Simulation summary

Calculations on tetragonal BaF<sub>4</sub>Pd (#140) with r²SCAN yield a density of 5.11 g/cm3, a formation energy ΔE<sub>cp</sub> relative to the most competing phases of -9 meV/atom and an E<sub>coh</sub> per atom of 4.43 eV atom⁻¹. Experimentally, it has a density of 5.17 g/cm³ (KBrF4 type, pycnometry).

With r²SCAN, we obtain for triclinic In<sub>16</sub>O<sub>23</sub> (#1) (spin polarization neglected) a density of 6.98 g/cm3 and an E<sub>coh</sub> per atom of 4.45 eV atom⁻¹.